Li3ScIrO6 (space group C2) | r2SCAN | ρ_calc 5.37 g/cm³ | ΔE vs. competing phases 71 meV/atom | atomisation energy per atom 5.02 eV/atom
NaGeSbO₅ (space group C2/c, No. 15) | PBE | ρ_calc 4.78 g/cm³ | ΔE vs. competing phases -13 meV/atom | atomisation energy per atom 4.49 eV/atom
AlTeBr (space group Pnma, No. 62) | r2SCAN+D4 | ρ_calc 3.94 g/cm³ | ΔE vs. competing phases -26 meV/atom
B3O4F (space group Pca21) | r2SCAN | ρ_calc 2.91 g/cm³ | ΔE vs. competing phases 7 meV/atom | atomisation energy per atom 6.47 eV/atom
Mn₆ZnInC₂ (space group Fm3̄m, No. 225) | r2SCAN | ρ_calc 6.77 g/cm³ | ΔE vs. competing phases -13 meV/atom | atomisation energy per atom 3.97 eV/atom | electronic density of states at the Fermi level N(EF) 0.26 per eV per atom
Co₅Ga₃ (space group Cmmm, No. 65) | r2SCAN | ρ_calc 9.03 g/cm³ | ΔE vs. competing phases 4 meV/atom | atomisation energy per atom 4.16 eV/atom | electronic density of states at the Fermi level N(EF) 0.27 per eV per atom
BaGdMo2N5 (space group P4/mmm) | r2SCAN | ρ_calc 7.66 g/cm³ | atomisation energy per atom 5.55 eV/atom | electronic density of states at the Fermi level N(EF) 0.33 per eV per atom
K₂LiAlP₂ (space group Ibam, No. 72) | r2SCAN | ρ_calc 2.09 g/cm³ | ΔE vs. competing phases -75 meV/atom | atomisation energy per atom 3.07 eV/atom
Gd₂CdSe₄ (space group Fd3̄m, No. 227) | r2SCAN | ρ_calc 5.97 g/cm³ | ΔE vs. competing phases 13 meV/atom | atomisation energy per atom 4.48 eV/atom [experimental value: Gd2CdSe4 (Th3P4 type, I-43d): density = 7.1 g/cm³ (X-ray density)]
half-Heusler LiMgP (space group F-43m) | r2SCAN | ρ_calc 1.93 g/cm³ | ΔE vs. competing phases -90 meV/atom | atomisation energy per atom 3.13 eV/atom
NaNbO3 (space group Pnma) | r2SCAN | ρ_calc 4.65 g/cm³ | atomisation energy per atom 5.94 eV/atom [experimental value: NaNbO3 (lueshite, Pbcm): density = 4.575 g/cm³ (X-ray density)]
Y₂ScGe₂ (space group Pnma, No. 62) | r2SCAN | ρ_calc 5.01 g/cm³ | ΔE vs. competing phases 108 meV/atom | atomisation energy per atom 4.86 eV/atom | electronic density of states at the Fermi level N(EF) 0.42 per eV per atom
Cs3TaTe4 (space group R3c) | r2SCAN | ρ_calc 4.62 g/cm³ | ΔE vs. competing phases -93 meV/atom
Ba2LaTaO6 (space group C2/m) | PBE | ρ_calc 6.97 g/cm³ | ΔE vs. competing phases -9 meV/atom | atomisation energy per atom 6.58 eV/atom
LiTiPtIn (space group F4̄3m, No. 216) | optB86b-vdW | ρ_calc 9.59 g/cm³
Sm₂MnReO₆ (space group P2₁/c, No. 14) | HSE06 | ρ_calc 8.53 g/cm³ | ΔE vs. competing phases 33 meV/atom